First-principles data

[PW6B95-D3(BJ)//ωB97X-D3(BJ)] product complex (PC) for the ligand exchange MoO2F2(g) + Al(CH3)2Cl(g) → MoO2ClF(g) + Al(CH3)2F(g), singlet state (remark: not checked against measurements): enthalpy at 298 K relative to the separated reactants = -119.4 kJ/mol
[r2SCAN ΔSCF on r2SCAN+rVV10 geometries] TMS-functionalized α-cristobalite SiO2(101) with 2.4 O-TMS and 2.4 OH per nm², C atom (in a molecule with no bond to the surface; bonded to 3 H and C; 1.4 Å below the adsorbate-free surface's top heavy atom) of intact adsorbed acetylacetone (enol), adsorbed at a surface density of 0.61 × 10¹⁴ per cm² (remark: not checked against measurements; one of several forms of this termination; at best metastable, as a reacted form is lower): core-level C 1s binding-energy shift (relative to C bonded to 3 H and C in gaseous Hacac, 1.50 Å from its heavy neighbour) = -1.16 eV, initial-state part of the C 1s shift (relative to C bonded to 3 H and C in gaseous Hacac, 1.50 Å from its heavy neighbour) = -0.14 eV, final-state (screening) part of the C 1s shift (relative to C bonded to 3 H and C in gaseous Hacac, 1.50 Å from its heavy neighbour) = -1.02 eV
[r2SCAN+rVV10 with PBEsol's Born charges and ε∞] perovskite SrTiO3 with 1 Ba for Sr in 4 formula units, (001) film at 0% biaxial strain, space group Pm, pseudocubic axes a ≤ b, single domain at 0 K and fixed strain (remark: this method missed its lab check; for one orientation of the dopants; seems to include a switch that may be irreversible; the cell is polar, so this may be a frozen ferroelectric's response; r2SCAN+rVV10 missed a lab check of how strain shifts anatase's soft mode; omits the quantum motion that keeps real SrTiO3 non-polar): polarization induced by 1 MV/cm (normal to the film, in the softer sense) = 34.52 μC/cm², energy density stored at 1 MV/cm (normal to the film, in the softer sense) = 4.00 J/cm³
[rev-vdW-DF2//r2SCAN+rVV10] amorphous Si3N4 with surface densities of 4.3 NH2 and 4.3 NH per nm², reaction N-H* + Hf(NMe2)4 → N-Hf(NMe2)3* + HNMe2 (Hf(NMe2)4 = tetrakis(dimethylamido)hafnium) at a full inhibitor layer of HCOOH (bound by HCOOH + NH2* → CHO2* + NH3; 4.3 per nm²), less one molecule per cell,, lateral cell area: 1.16 nm² (remark: not checked against measurements; its edge-sharing tetrahedra may be unusually reactive; one patch of a glass that a learned potential made; the slab has a lower form): reaction energy (from the separated reactants to the adsorbed products) = -0.82 eV
[r2SCAN+rVV10] otherwise clean GaN(10-10), band of the bend of GaH bonded to three N (mixed with the skeletal bend at NH bonded to three Ga; one mode per cell) at the reacting site before the step H* + H* → H2(g) (at two bonded surface atoms (Ga-H and N-H)), 1.3 nm² cell: share of the named motion in the band = 53 %
[rev-vdW-DF2//r2SCAN+rVV10] initially bare amorphous InGaZnO4 surface at an adsorbed HF coverage of 1.7 nm⁻², removal of one surface atom as ZnF2(g), lateral cell area of 1.16 nm² (remark: not checked against measurements; a rebuilt layer, which a real surface needn't reach; an upper bound; one patch of a glass that a learned potential made): removal energy (at the easiest site found, with any ligands taken from the surface) = 4.30 eV
[transition-state theory with Eckart tunneling on PBE0-D3(BJ)//ωB97X-D3(BJ)] gas-phase abstraction CuCl + H → Cu + HCl (remark: not checked against measurements; in ωB97M-V at 300 °C it's limited by collisions, so only an upper bound; overstated, as the saddle lies below the reactants): log10 of the rate constant in cm³ molecule⁻¹ s⁻¹ (100 °C, high-pressure limit) = -8.7, log10 of the rate constant in cm³ molecule⁻¹ s⁻¹ (200 °C, high-pressure limit) = -8.6, log10 of the rate constant in cm³ molecule⁻¹ s⁻¹ (300 °C, high-pressure limit) = -8.6, log10 of the rate constant in cm³ molecule⁻¹ s⁻¹ (400 °C, high-pressure limit) = -8.5
[PBEsol + Boltzmann transport with a constant mean free path] Lu5Sn3 (P63/mcm), r2SCAN structure (remark: the same calculation in r2SCAN missed its lab check; may not be converged): apparent carrier density from the size of the mean Hall coefficient at 295 K = 0.553 ×10²² cm⁻³, Hall mobility at 295 K per nm of mean free path = 3.00 cm²/(V s)
[r2SCAN+rVV10//rev-vdW-DF2] solid Hf(C7H7)(C5H4Me) (C7H7 has SMILES C1=CC=C[CH-]C=C1), molecular crystal, space group P21/c, 4 formula units per primitive cell, hypothetical packing copied from the Zr analogue (remark: the same calculation in rev-vdW-DF2 missed its lab check on differences between like compounds): static sublimation energy (no vibrations) = 113.0 kJ/mol, sublimation enthalpy at 298 K (estimated as the static energy minus 2RT) = 108.0 kJ/mol
[PBE0-D3(BJ)//ωB97X-D3(BJ)] gas-phase dissociative ionization e⁻ + B(allyl)Me2 → BMe2⁺ + allyl + 2 e⁻ (remark: not checked against measurements): thermochemical threshold energy at 0 K = 9.63 eV
[r²SCAN] amorphous oxide with a metal composition of In:Ga:Zn = 1:4:1, Ga atom (bonded to 4 O; 2.39 Å from the defect) at interstitial H (charge -1; as a hydroxyl; nearest metals Ga at 2.4 Å, In at 2.4 Å, Ga at 2.6 Å, Ga at 2.7 Å and Ga at 3.3 Å) (remark: such values missed their lab check; a learned potential made the glass; metals trap two of the electrons, and in HSE06 such forms are almost never as stable as charge +1; includes a lasting rearrangement of the glass): quadrupole coupling C_Q of ⁷¹Ga = -15.8 MHz, field-gradient asymmetry η = 0.33
[LAK on r2SCAN geometries] Ge (Fd-3m) with N on 0.463% of the Ge sites (2.0×10²⁰ cm⁻³), periodic array of neutral dopants, at the undoped r2SCAN lattice, no spin-orbit coupling, conduction band edge taken at L (remark: not checked against measurements; one dopant per cell can't show mixed charge states): number of free carriers per dopant in the host's bands = 0.00
[rev-vdW-DF2] NH2 adsorbate on the Si termination of TiSi(210) (axis convention b < c < a): net Bader charge on the adsorbate = -0.72 e, work function change on adsorption (one adsorbate per 0.97 nm²) = -0.54 eV, highest harmonic wavenumber of the adsorbate = 3427 cm-1
[GGA-PBEsol] single Ru adatom at an A step (with a square microfacet), with In in every third site of its edge, of Ru(0001) (remark: the adatom is metastable, as it's lower once it enters or rearranges the surface; the added element's arrangement is assumed): distance to the nearest Ru atom (at the step's foot) = 2.45 Å, Bader charge (at the step's foot) = -0.03 e, magnitude of its Hirshfeld spin moment (at the step's foot) = 0.00 μB
[DD-RSH-CAM + a hydrogenic model with r2SCAN's band mass] zinc orthostannate (Zn2SnO4) (P4122, no. 91), Sb replacing Sn (SbSn) (remark: the host's gap may be too wide; this method missed its lab check): transition level above valence band (+1/0) = 4.75 eV, transition level below conduction band (+1/0) = 0.03 eV
[r2SCAN+rVV10] N2H4 at the mono-H-terminated Si(111) surface, one H per topmost Si, adsorbed without dissociation, 0.87/nm² (remark: not checked against measurements): adsorption energy (negative if bound) = -0.24 eV
[ωB97M-V//ωB97X-D3(BJ)] gas-phase negative ion formation via e⁻ + MoSF → MoS + F⁻ (remark: not checked against measurements): thermochemical threshold energy at 0 K = 2.32 eV
[PBE0-D3(BJ)//ωB97X-D3(BJ)] the gas-phase ligand exchange TiF4 + AlH(CH3)2 → TiHF3 + Al(CH3)2F (remark: not checked against measurements): reaction enthalpy at 298 K = 5.0 kJ/mol
[RPBE//r2SCAN+rVV10] (111)-oriented palladium with a clean surface, etch step NF3(g) → F (on 3 Pd) + NF2 (on 1 Pd) (NF3 breaking its N-F bond), lateral cell area of 1.05 nm² (remark: not checked against measurements; its electronic state is in doubt): adsorption energy before reaction (negative if bound) = 0.36 eV, reaction energy (from the separated reactants to the product) = -0.64 eV
[transition-state theory on optB88-vdW//r2SCAN+rVV10] a-TiO2 with a surface OH coverage of 4.1 per nm², H2 adsorbed on a full inhibitor layer of acetylacetone (enol) (bound by Hacac + OH* → C5H7O2* + H2O; 2.0 per nm²), 1.46 nm² supercell, gas pressure 10 Pa (remark: r2SCAN+rVV10 missed its lab check on layers' densities and losses; one patch of a glass that a learned potential made): log10 of the equilibrium fractional coverage by the intact molecule, ignoring reactions (250 °C) = -7.4
[r2SCAN+rVV10//rev-vdW-DF2] the reaction Hf(N(CH3)2)(NH3)* → Hf(N(CH3)2)* + NH3* on Hf/N-terminated HfN(100) (remark: the same calculation in rev-vdW-DF2 missed its lab check; the program warned about an electronic state): activation barrier from the adsorbed reactant = 0.95 eV
[rev-vdW-DF2] decomposition of adsorbed Al(N(CH3)2)F to adsorbed AlF and N(CH3)2 on the Al/Ir termination of IrAl(110): Al-N distance in the transition state (breaking bond) = 2.54 Å, magnitude of the transition state's imaginary frequency (rigid slab) = 176 cm-1, net Bader charge on the adsorbate in the transition state = 0.56 e, zero-point correction to the forward barrier = -0.04 eV
[r2SCAN-D4//ωB97X-D3(BJ)] gas-phase dissociative ionization e⁻ + ZnCl2(NHMe2) → ZnCl2 + HNMe2⁺ + 2 e⁻ (remark: not checked against measurements): thermochemical threshold energy at 0 K = 9.03 eV
[HSE06 on r2SCAN+rVV10 geometries] Ti-substituted Pca2₁ ZrO2, 6.25% of cation sites, (111) film, in-plane biaxial strain -3%, a single quasi-random Zr30Ti2O64 configuration (remark: not checked against measurements): calculated band gap (counting any defect levels) = 4.77 eV